Computed values

| formula | space group | system | theory | remark | formation energy with Fermi level in mid gap [eV] | most stable charge with Fermi level in mid gap [e] |
|---|---|---|---|---|---|---|
| YAl3N4 | Cm, monoclinic | cobalt interstitial (Co(i)), ordered structure, atoms exchanged with the bulk elements | r²SCAN with HSE06 band edges | a lower state may be missing; not checked against measurements | 2.07 | 1 |